beta-Si3N4 (P63/m), O on N's site next to interstitial H, on the N site with 3 Si neighbours at a mean 1.73 Å, net spin 0 μB at charge +2 and 1 μB at charge +1 by r2SCAN meta-GGA (remark: one charge is never the lowest (negative U); the pair isn't bound at some charges; this method missed its lab check) -> (2+/+) thermodynamic transition level above the valence band edge 3.42 eV, (2+/+) thermodynamic transition level below the conduction band edge 1.57 eV
bare β-Ga2O3(010), C atom (in C4H10Al; bonded to 2 H, C and Al, and to Ga of the surface) of reacted AlEt3 (split into C4H10Al (on Ga and O) and C2H5 (on Ga)), coverage 0.73 per nm² by HSE06 ΔSCF on r²SCAN+rVV10 geometries (remark: its lab check passed, but had no case like this; the surface is metastable, as it has a lower form; other products may be lower) -> C 1s core ionization energy (relative to the vacuum level of the surface with no adsorbate, calibrated using one experimental peak) 290.64 eV
CuCl(110), ligand transfer Cl* + HCOOH → HCOO* + HCl, which hands HCOO to a top Cu atom (originally bonded to 3 Cl), 1.60 nm² cell by RPBE//r²SCAN+rVV10 (remark: not checked against measurements; the whole slab distorted, so it may not be the real surface) -> E_ads before reaction (negative = bound) 0.02 eV, ΔE (separated reactants → separated products) 0.73 eV, energy change from the separated reactants to the products as adsorbed, desorption not included 0.88 eV, desorption energy of the product molecule -0.15 eV
ZrO₂(1̄11) (monoclinic, hydroxylated, bridging OH at 4.5 nm⁻²), Zr atom (in C9H17N2O3Zr; bonded to 2 N and 5 C, and to 2 O of the surface) of the adsorbed product of the step O-Zr(C5H5)(NMe2)2* + O3 → O-Zr(C5H5)(NMe2)(NMeCH2-OOOH)* (earlier: ZrCp(NMe2)3 binds at O-H and loses NMe2 as HNMe2), coverage 0.75 per nm² by r²SCAN ΔSCF on r²SCAN+rVV10 geometries (remark: not checked against measurements; the product may have lower forms; less sure for a transition metal in a compound) -> Zr 3d5/2 core-level shift (CLS) vs. gas-phase CpZr(NMe2)3 Zr bonded to 3 N and 5 C 0.28 eV, initial-state part of the Zr 3d5/2 shift (relative to Zr bonded to 3 N and 5 C in gaseous ZrCp(NMe2)3) 1.22 eV, final-state (screening) part of the Zr 3d5/2 shift (relative to Zr bonded to 3 N and 5 C in gaseous ZrCp(NMe2)3) -0.94 eV
gaseous ZrOBr, name: bromooxozirconium by binary-encounter-Bethe (BEB) theory on G0W0 levels//ωB97X-D3(BJ) (remark: not checked against measurements) -> total electron ionization cross section at 50 eV 11.2 Å², total electron ionization cross section at 70 eV 11.4 Å², total electron ionization cross section at 100 eV 10.9 Å², total electron ionization cross section at 200 eV 8.47 Å², total electron ionization cross section at 500 eV 4.91 Å², total electron ionization cross section at 1000 eV 2.96 Å²
bilayer of PtSSe (S-Pt-Se from the bottom) on GaS midway between AbbA BaC and AbbA CbA stacking, sites lettered from the bottom, anions in capitals, strained to a common lattice by rev-vdW-DF2 (remark: not checked against measurements) -> electrostatic potential difference (vacuum above minus vacuum below) 548.6 mV
bare RuAl(110), ordered monolayer of the phosphonic acid C12H27O3P (R-PO(OH)2 → RPO3H* + ½ H2, R = dodecyl), 3.19 molecules per nm², 2 per cell by rev-vdW-DF2 (remark: this kind of calculation missed its lab check; r2SCAN+rVV10's magnetism here may be an artefact; such tilts were far too large) -> average angle between the molecular tails and the surface normal 57 degrees
bare InAs(110) surface, C atom (in C6H18HfN3; bonded to 3 H and N; one of 6 alike) of the adsorbed product of the step Hf(NMe2)4 → Hf(NMe2)3* + NMe2*, coverage 0.64 per nm² by HSE06 ΔSCF on r²SCAN+rVV10 geometries (remark: not checked against measurements; the product may have lower forms) -> C 1s binding-energy shift relative to gas-phase Hf(NMe2)4 (C bonded to 3 H and N), averaged over 8 atoms of this kind -0.60 eV
α-Ge, hydrogen at an interstitial site adjacent to silicon at a substitutional site, in its lowest form at each charge by HSE06 hybrid DFT -> relaxation volume for q = +1, EF at the VBM 9.2 Å³, trace of the relaxation volume tensor for q = +1, EF at the CBM 17.4 Å³, strain derivative of the defect formation energy, dE_f/dε, for biaxial tension in the (001) plane, q = +1, EF at the VBM -54 meV/%, lowest slope of formation energy vs. tensile strain among defect orientations, uniaxial stress along [110], charge +1, Fermi level at the valence band maximum -42 meV/%, max ∂E_form/∂ε for [110] uniaxial stress, tension positive, maximum taken over orientations, charge state q = +1, εF = VBM -11 meV/%
a-In–Ga–Zn–O with cation ratio In:Ga:Zn = 3:2:1, In atom (bonded to 5 O at 2.07 to 2.15 Å), defect-free, quenched sample 3 by HSE06 on r²SCAN geometries (remark: such values missed their lab check, which had only other elements; a learned potential made the glass) -> ¹¹⁵In C_Q 206 MHz
amorphous ternary oxide containing indium and zinc in a mole ratio of 1 to 1, In atom (neighbours O at 2.10, 2.14, 2.20, 2.23, 2.26 and 2.39 Å; nearest metal Zn at 2.89 Å; 5.44 Å from the defect) at an O vacancy holding one H (charge 0; as H on metal; the missing O was bonded to 1 In and 2 Zn; nearest metals Zn at 1.8 Å, Zn at 1.9 Å, In at 2.7 Å, Zn at 3.2 Å and Zn at 3.7 Å) by r2SCAN meta-GGA (remark: a learned potential made the glass; this form is never the stable one in HSE06) -> s contribution to the local spin moment in the PAW sphere 0.001 electrons, on-site p spin magnetisation within the PAW radius 0.000 electrons, d spin density integrated over the atom's PAW sphere 0.000 electrons
a-In–Ga–Zn–O with cation ratio In:Ga:Zn = 2:3:1, O atom (bonded to 2 Ga and 1 Zn; 2.51 Å from the defect) at an O vacancy holding two H (charge 0; as two H on metals; the missing O was bonded to 1 In, 2 Ga and 1 Zn; nearest metals Ga at 2.0 Å, Ga at 2.2 Å, In at 2.3 Å, Zn at 2.8 Å and Ga at 3.4 Å) by HSE06 on r²SCAN geometries (remark: such values missed their lab check; a learned potential made the glass) -> NQCC C_Q for ¹⁷O 4.78 MHz
atomic Mo adsorbed on Si-terminated Mo3Si(110) precovered with 5.9 Si per nm², 1.35 nm² cell by optB88-vdW//rev-vdW-DF2 (remark: the same calculation in rev-vdW-DF2 missed its lab check on clean surfaces; the surface itself rearranges) -> formation energy relative to Mo(s) 0.46 eV, change in adsorption energy relative to the clean surface (positive = weaker binding) -0.72 eV
an In vacancy near the interface of Al2O3 on In-terminated InP(001), 0.2 Å into the InP from interface 1, the upper cation-terminated (001) face of InP against Al2O3, at a site bonded to 3 O + 2 P by HSE06 hybrid DFT (remark: one site in one model; one charge is only metastable; the defect moves or rebonds away from this site; includes a wider rearrangement of the stack; this method missed its lab check; includes rebonding) -> mass-weighted displacement ΔQ between charge states +3 and +2 20.4 amu^½ Å
a-SiOₓ with x = 1.5 and one extra W atom, charge +3, Fermi level at mid-gap, mean over cells' lowest sites by DD-PBE0 on r²SCAN geometries (remark: not checked against measurements; the glass is a bond-switching model; the glass settled further in some cells; charge or spin leaves the guest in some cells) -> E_sol (ref. free W atom) 2.40 eV
Si dangling bond (backed by two Si and one Ge) with N in place of the Si near the interface of SiO2 on Si0.5Ge0.5(001) strained to Si, 0.8 Å into the Si0.5Ge0.5 from interface 2 by TASK (remark: one site in one model; shallow levels aren't counted) -> stable charge state q for EF anywhere in the Si₀.₅Ge₀.₅ band gap 0.00 e
wurtzite AlN (P6₃mc, no. 186), titanium at the aluminum position adjacent to magnesium at the aluminum position, charge -1, spin 1/2, about Cs symmetry, nucleus: Al with 4 N at 1.85 to 1.90 Å, 3.18 Å from the atom with the most spin, mean of 2 alike by HSE06 hybrid DFT (remark: the isotropic part lacks core polarization) -> smallest-magnitude principal value of the ²⁷Al hyperfine tensor 10.1 MHz, intermediate-magnitude principal value of the ²⁷Al hyperfine tensor 10.9 MHz, aluminum-27 A-tensor principal value with the largest magnitude 13.4 MHz
amorphous ternary oxide containing gallium and zinc in a mole ratio of 1 to 5, H atom (neighbours Zn at 1.73 Å (which has 3 O), Zn at 1.74 Å (3 O); nearest O at 2.90 and 2.95 Å) at an O vacancy holding two H (charge +2; as one H on metal and a hydroxyl; the missing O was bonded to 4 Zn; nearest metals Zn at 1.9 Å, Zn at 2.0 Å, Zn at 2.4 Å, Zn at 2.7 Å and Zn at 3.5 Å) by HSE06 on r²SCAN geometries (remark: such values missed their lab check, which had only other elements; a learned potential made the glass) -> electric quadrupole coupling constant C_Q of the ²H nucleus 0.041 MHz, quadrupolar asymmetry parameter ηQ 0.76
cleavage of the W–O bond by H₃PO₄ in water for the WO₂(OH)-OWO₂OH cluster model of WO₃, 2 further explicit waters, etchant at 1 mol/L, a path on which the metal first binds the new group by B3LYP-D4/C-PCM (remark: this method missed its lab check; the metal has fewer neighbors than in many solids, so may react far more easily than its film; the metal may hold too few waters; ωB97M-V's barriers on metals are below measured ones; forms with a further bridge, which can be much lower, were left out) -> Gibbs free energy at 25 °C of the upper point relative to the lower point (points taken from the ωB97M-V barrier) 11.2 kJ mol⁻¹
wurtzite ZnO doped with 25% Cd on the cation sites, (0001) film at +2% biaxial strain, one quasi-random Zn36Cd12O48 cell, lowest unconstrained path found for polarization reversal in 48 formula units by HSE06 on r²SCAN+rVV10 geometries (remark: not checked against measurements) -> ΔEsw (switching barrier) 46.9 meV per formula unit
Si₂N₂O (Cmc2₁, no. 36), nickel at the silicon position, charge -1, spin 3/2, about C1 symmetry, nucleus: N with 2 Si at 1.68 Å and 1 Ni at 1.87 Å, 1.87 Å from the atom with the most spin by HSE06 hybrid DFT -> spin-up minus spin-down p occupation in the atom's PAW sphere 0.127 electrons
O-covered Ir(111) (0.25 ML, fcc sites, 2×2), Cl atom (bonded to Si) of intact adsorbed SiMe2Cl2, coverage 0.98 per nm² by r²SCAN on r²SCAN+rVV10 geometries (remark: at best metastable, as a reacted form is lower) -> Bader atomic charge q(Cl) in the electronic ground state -0.75 e
single In adatom on the Rh(100) surface by transition-state theory on PBEsol with r²SCAN+rVV10's prefactor (remark: the same calculation in r2SCAN+rVV10 missed its lab check on barriers) -> single-path hopping rate in the most favorable direction at 25 °C 1600 s⁻¹, single-path hopping rate in the most favorable direction at 100 °C 120000 s⁻¹, single-path hopping rate in the most favorable direction at 250 °C 1.7e+07 s⁻¹, single-path hopping rate in the most favorable direction at 400 °C 2.6e+08 s⁻¹
Nb (Im3̄m, no. 229), monovacancy adjacent to vanadium at a substitutional site, in the lowest form on its migration path by RPBE (remark: the same calculation in PBEsol missed its lab check) -> lowest principal elastic dipole moment (positive sign: defect expands the lattice) -13.0 eV, intermediate eigenvalue of the elastic dipole tensor (positive for lattice expansion) -13.0 eV, largest eigenvalue of the defect force-dipole tensor (positive when the defect expands the lattice) -11.8 eV